Computed values

crystal, space group, theory, result
tetragonal ScNi2Si2, I4/mmm, "r2SCAN, from the Fermi surface", average unscreened plasma frequency 5.06 eV
cubic TbMgNi2, Fm-3m, r2SCAN, cell volume per atom 17 Å³/atom
HfZrBCl2, P3m1, "r2SCAN+rVV10, for the best-conducting or the mean polarisation", photon energy for an interband contribution of 1 to the imaginary permittivity (light polarized along the best-conducting direction or polarization-averaged) 1.18 eV; energy of the lowest-lying plasmon mode for the most conducting or the mean polarization 20.67 eV
rhombohedral rubidium tribromide, R-3m, "HSE06, on the structure from r2SCAN, of the electrons alone, at long wavelengths", HSE06 refractive index 1.883; Δn (HSE06) 0.756